Computed values

Q: What does GGA-PBEsol give for rhombohedral Zr3C2As2 (space group R-3m)?
A: The modulus of rigidity is 113 GPa and the E is 277 GPa.

Task: estimate the r²SCAN result for hexagonal Mg2W3O8 (space group P6_3mc).
Answer: E_f -2.4 eV atom⁻¹

Task: estimate the r²SCANh result for monoclinic Sr24MnNbW6N32 (space group Cm).
Answer: E_f -1.0 eV atom⁻¹

Task: estimate the r²SCAN result for rhombohedral Bi2MgTiO6 (space group R3).
Answer: net spin moment 0.0 μ_B/atom

Task: estimate the r²SCAN+rVV10 result for triclinic (AsH3)(As4S4) (space group P1).
Answer: net spin moment 0.0 μ_B/atom

Task: estimate the r²SCAN result for MnZrO4 (space group P2/c).
Answer: density ρ 5.66 g cm⁻³, formation energy with respect to competing phases 45 meV/atom and E_coh per atom 6.21 eV atom⁻¹

Q: What does r²SCAN give for hexagonal CrIr3(0001) (space group P6_3/mmc) (remark: on the second side of (0001), nearest to Cr and Ir)?
A: The dissociation barrier of adsorbed H2O (r2SCAN) is 0.66 eV, the r2SCAN final-state (FS) energy of H2O split into neighbouring adsorbates is -0.75 eV and the energy of the H2O dissociation transition state with the r2SCAN functional is -0.05 eV.

Q: What does r²SCAN+rVV10 give for NaAgGeSeS2 (space group Cc)?
A: The B0 is 35 GPa.

Q: What does r²SCAN give for Au7Hg (space group R-3m)?
A: The density ρ is 18.11 g cm⁻³, the formation energy with respect to competing phases is 41 meV/atom, the E_coh per atom is 3.02 eV atom⁻¹ and the total DOS at the Fermi energy is 0.27 per eV per atom.

Q: What does r²SCAN give for CoBe (space group Pm-3m)?
A: The E_f is -0.2 eV atom⁻¹.

Q: What does r²SCANh give for YCu16In8B7Se32 (space group P-4)?
A: The density ρ is 5.68 g cm⁻³ and the formation energy with respect to competing phases is 51 meV/atom.

Q: What does the study of adsorption in HSE06 (starting from r²SCAN's structures) give for rhombohedral Ti3Au3C2(0001) (space group R-3m)?
A: The O adsorption energy (HSE06) is 3.03 eV.

Task: estimate the GGA-PBEsol result for orthorhombic ZrWMo(112) (space group Imma).
Answer: surface formation energy 3.1 J m⁻²

Task: estimate the r²SCAN+rVV10 result for the neutral V_Se defect in trigonal Sr7Al2Se9 (space group P312) (selenium-rich environment).
Answer: ΔEf 4.2 eV

Q: What does HSE06 give for cubic Si3P2S3 (space group Fm-3m) (carriers: electrons)?
A: The smallest principal electron effective mass (HSE06) is 0.61 mₑ, the effective mass m* of electrons along the axis of largest mass from the HSE06 hybrid functional is 0.61 mₑ, the assured electron density-of-states effective mass (HSE06) is 1.53 mₑ, the n-type Fermi surface complexity factor Nv*K* from HSE06 is 4, the assured electron complexity factor (HSE06) is 4 and the minimum vertical separation between the two lowest conduction bands near the CBM (HSE06) is 0.00 eV.

Q: What does r²SCAN give for tetragonal KSr2Ti3ON5 (space group P4/nmm)?
A: The net spin moment is 0.0 μ_B/atom.